DFT results

1. Y2S3 [Fddd], keeping the Sc2S3 lattice: PBEsol theoretical smallest direct gap 0.644 eV [experiment: unstrained Y2S3 (monoclinic, P21/m): band gap 2.58 eV]
2. N [P6_3/mmc], at 1.5 GPa: rev-vdW-DF2 strong-absorption onset (α = 10 μm⁻¹) 7.221 eV, reflectance at 589 nm 4.062 %, RI at 589 nm 1.505, extinction coefficient at 589 nm 0.000, RI at 193 nm 1.743, extinction coefficient at 193 nm 0.002 [experiment: N2 (solid) at ambient pressure: refractive index 1.22 (4 K)]
3. ilmenite CdSnO3 [R-3], -2.4% uniaxial strain along [1-100]: PET-MAD-S 1.6 (machine-learned potential) average volume per atom 13 A^3/atom
4. Ni7GaAs2 [I4/mmm], +2% (001) biaxial strain: PBEsol density of electronic states g(E) within roughly 0.2 eV on either side of the Fermi level 0.559 states/eV per atom, E_strain 4.198 meV atom⁻¹, average in-plane stress (tensile positive) 2.188 GPa
5. CaRuC [P4/nmm]: PBEsol ΔH_f 0.1 eV atom⁻¹
6. Ti3RuZn2 [P4/mmm]: HSE06 density of electronic states g(E) within roughly 0.2 eV on either side of the Fermi level 0.206 states/eV per atom
7. C4H10Se [P21], at 4 GPa: HSE06+D3(BJ) average volume per atom 7 A^3/atom
8. Hf3Mn2Ag [P4/mmm]: HSE06 average volume per atom 17 A^3/atom
9. Tl2Cu2ZrSe4 [C2/m], +1% (001) biaxial strain: HSE06 average volume per atom 24 A^3/atom
10. Co7Al [Fm-3m], +1.6% (001) biaxial strain: PBEsol+DMFT largest long-lived d-shell local moment in the paramagnetic state 0.769 μ_B, largest instantaneous d-electron local moment 1.655 μ_B, quasiparticle mass enhancement factor m*/m_b 2.121
11. Lu2Rh5B4 [Fmmm]: r2SCAN ΔH_f -0.8 eV atom⁻¹
12. MgHgSn2Sb4 [I-4]: SG4 average volume per atom 34 A^3/atom
13. TlAgPtF6 [P312]: HSE06 (remark: doubtful: it includes the strain energy of another functional's geometry) ΔH_f -1.6 eV atom⁻¹
14. ordered Hg0.5Zn0.5Te [P3m1]: PBEsol (remark: doubtful: so small a gap may close between the k-points) strong-absorption onset (α = 10 μm⁻¹) 1.891 eV
15. Gd3SbO7 [Cmcm]: r2SCAN magnetic moment per atom 1.9 μB per atom
16. Au8Zn2Sn [C2/m]: r2SCAN+SOC density of electronic states g(E) within roughly 0.4 eV on either side of the Fermi level 0.271 states/eV per atom